{"compound": "Sc3ZnO", "space_group": "P63/m", "method": "r²SCAN", "number of electrons per f.u. not assigned to any atom": 0.08}
{"compound": "Ga7IrBa2", "space_group": "P-4m2, #115", "method": "r²SCAN", "absolute value of the nuclear quadrupole coupling constant of iridium [MHz]": 290, "maximum iridium nuclear quadrupole resonance (NQR) frequency [MHz]": 145}